amorphous gallium zinc oxide with an atomic Ga:Zn ratio of 5:1, Ga atom (bonded to 4 O; 2.98 Å from the defect) at interstitial H (charge -1; as H on metal; nearest metals Ga at 1.5 Å, Zn at 2.2 Å, Ga at 2.7 Å, Ga at 3.0 Å and Ga at 3.3 Å) | DFT-r2SCAN (remark: such values missed their lab check; a learned potential made the glass; usually not the lowest form at this charge; includes a lasting rearrangement of the glass) | quadrupole coupling C_Q of ⁷¹Ga: -17.4 MHz | field-gradient asymmetry η: 0.89
amorphous indium gallium oxide with an atomic In:Ga ratio of 1:5, Ga atom (bonded to 6 O; to 5 O without the defect; 2.57 Å from the defect) at an O vacancy (charge +2; the missing O was bonded to 1 In and 2 Ga; nearest metals In at 1.9 Å, Ga at 2.0 Å, Ga at 2.6 Å, Ga at 2.7 Å and In at 3.3 Å) | DFT-r2SCAN (remark: such values missed their lab check; a learned potential made the glass; includes a lasting rearrangement of the glass) | quadrupole coupling C_Q of ⁷¹Ga: -11.3 MHz | field-gradient asymmetry η: 0.12
amorphous Ga-Zn oxide (Ga:Zn = 1:1), Ga atom (bonded to 4 O at 1.81 to 1.89 Å) (the higher in coupling of 2 such), defect-free, quenched sample 6 | DFT-r2SCAN (remark: such values missed their lab check; a learned potential made the glass) | quadrupole coupling C_Q of ⁷¹Ga: -15.9 MHz | field-gradient asymmetry η: 0.55
a-InGaZnO (In:Ga:Zn = 1:4:1), Ga atom (bonded to 4 O at 1.82 to 1.89 Å), pristine structure from quench run 8 | HSE06 on r2SCAN geometries (remark: such values missed their lab check; a learned potential made the glass) | quadrupole coupling C_Q of ⁷¹Ga: 21.1 MHz
amorphous indium gallium oxide with an atomic In:Ga ratio of 1:2, Ga atom (bonded to 4 O at 1.82 to 1.93 Å), pristine structure from quench run 6 | HSE06 on r2SCAN geometries (remark: such values missed their lab check; a learned potential made the glass) | quadrupole coupling C_Q of ⁷¹Ga: 25.3 MHz
a-InGaZnO (In:Ga:Zn = 2:3:1), Ga atom (bonded to 4 O at 1.79 to 1.88 Å), pristine structure from quench run 7 | DFT-r2SCAN (remark: such values missed their lab check; a learned potential made the glass) | quadrupole coupling C_Q of ⁷¹Ga: -17.3 MHz | field-gradient asymmetry η: 0.29
amorphous gallium zinc oxide with an atomic Ga:Zn ratio of 2:1, Ga atom (neighbours O at 1.82, 1.87 and 1.88 Å; H at 1.54 Å; nearest metal Ga at 2.72 Å; 1.54 Å from the defect) at an O vacancy with one H 3.5 Å away (charge -1; as H on metal; the missing O was bonded to 2 Ga and 1 Zn; the metals nearest to the vacant site are Ga at 1.3 Å, Ga at 1.8 Å, Zn at 2.1 Å, Ga at 3.2 Å and Ga at 3.5 Å) | LAK on r2SCAN geometries (remark: such values missed their lab check; a learned potential made the glass; metals trap two of the electrons) | quadrupole coupling C_Q of ⁷¹Ga: -25.8 MHz | field-gradient asymmetry η: 0.31
amorphous indium gallium oxide with an atomic In:Ga ratio of 1:1, Ga atom (bonded to 4 O; 2.40 Å from the defect) at interstitial H (charge -1; as a hydroxyl; nearest metals Ga at 2.4 Å, In at 2.5 Å, In at 2.6 Å, Ga at 2.6 Å and Ga at 2.8 Å) | HSE06 on r2SCAN geometries (remark: such values missed their lab check; a learned potential made the glass; it may ionize in a larger cell; metals trap two of the electrons, and in HSE06 such forms are almost never as stable as charge +1; includes a lasting rearrangement of the glass) | quadrupole coupling C_Q of ⁷¹Ga: -9.4 MHz